Computed values

Compound	Space group	Theory	E_f [eV/atom]
CMoV	Pca2_1	DFT-r2SCAN	-0.39